DFT results

C4 Si2 Ti1 W1 [No. 156], P3m1-ordered, unlike-pair fraction 30% by PET-OMAD-S (machine-learned potential) -> θD^el 524.0 K
Nb1 O4 Yb1 [No. 141] by DFT-r2SCAN -> θD^el 336.0 K
Ni2 Rh1 W1 [No. 123] by DFT-HSE06 -> θD^el 348.2 K
In1 Ni2 Ta1 [No. 123] by DFT-r2SCAN -> θD^el 294.1 K
Ir1 Si1 Ta1 [No. 62] by DFT-PBEsol -> θD^el 405.9 K
Mn1 Pd7 [No. 166] by DFT-PBEsol -> θD^el 322.1 K
Si4 Ta1 Ti2 W4 Zr1 [No. 38] by DFT-r2SCAN -> θD^el 443.6 K
ThNF [R-3m] by DFT-HSE06 -> θD^el 355.7 K
Ca1 Pb1 S1 Se1 [No. 99] by DFT-PBEsol -> θD^el 262.8 K
Ba1 Se3 Zr1 [No. 140] by DFT-HSE06 (remark: doubtful: two programs disagree under PBEsol) -> θD^el 241.7 K
Mg2 Se4 Sn1 [No. 121] by DFT-r2SCAN -> θD^el 195.0 K
Mo3 Pt5 [No. 65] by SevenNet-0 (machine-learned potential) -> θD^el 261.0 K
Cu8 Sn3 [No. 12] by DFT-PBEsol -> θD^el 233.5 K
CrAg5 [C2/m] by SevenNet-0 (machine-learned potential) -> θD^el 187.0 K
Ga1 Hf2 Nb1 [No. 63], constrained to the Hf2NbAl lattice by DFT-r2SCAN -> θD^el 261.2 K
Cd2 Ge1 S4 [No. 121] by DFT-PBEsol -> θD^el 215.4 K
Al1 O1 Zr3 [No. 63] by DFT-PBEsol -> θD^el 446.2 K
Ag1 Ba1 F1 Se1 [No. 129] by DFT-PBEsol -> θD^el 235.5 K
Sr2 Te3 [No. 2] by HISS -> θD^el 163.0 K
CaNiSi2 [R-3m] by HISS -> θD^el 490.0 K
ordered CsLaS0.5Se1.5 [No. 156] by DFT-r2SCAN -> θD^el 202.8 K
Ba3 Sn4 Zn2 [No. 12] by DFT-PBEsol -> θD^el 226.6 K
Se1 Te1 [No. 1] by AM05 -> θD^el 184.4 K
Ni1 Ru5 W2 [No. 38] by DFT-PBEsol -> θD^el 485.2 K
Ga1 In1 Mg1 S4 [No. 160] by DFT-PBEsol -> θD^el 245.8 K
Ni1 Rh5 [No. 65] by DFT-PBEsol -> θD^el 489.2 K
BaPdSn2 [Cmcm] by DFT-PBEsol -> θD^el 213.0 K
Al1 Cu1 Zr2 [No. 123] by SOGGA -> θD^el 373.8 K
Ge1 Ir3 Mn2 [No. 164], P = 6 GPa by DFT-PBEsol -> θD^el 360.1 K
CaGa [Pnma] by DFT-PBEsol -> θD^el 301.3 K
MgTaCo2 [Fm-3m], on the lattice of MgTaRu2 by DFT-PBEsol -> θD^el 355.6 K
Cr5 Nb6 Ni1 [No. 71], constrained to the Nb6Mo5Ni lattice by DFT-PBEsol -> θD^el 311.4 K